Simulation summary

We ran DD-PBE0 on r2SCAN geometries on an Au atom dissolved interstitially in amorphous Si2N2O (total charge +1, EF halfway between the band edges, sample mean over cells with the metal at each cell's lowest-energy site) (remark: not checked against measurements; a learned potential made the glass) and found that its E_sol (ref. free Au atom) is -0.40 eV.

When the Be(Mo) defect in MoSi2 (moly disilicide) (I4/mmm) is calculated with RPBE on r2SCAN geometries (remark: not checked against measurements; may not be converged with the cell's size), the solution energy of Be relative to bulk Be and bulk Mo is 3.74 eV.

When the Ta(i) defect in Mo2C (molybdenum hemicarbide) (Pbcn) is calculated with PBEsol on r2SCAN geometries (remark: not checked against measurements; it pushes an atom of Mo off its site), the solution energy of Ta relative to bulk Ta is 5.06 eV.

When the Al(Ti) defect in TiSi (titanium monosilicide) (Pnma) is calculated with RPBE on r2SCAN geometries (remark: not checked against measurements), the solution energy of Al relative to bulk Al and bulk Ti is 2.67 eV.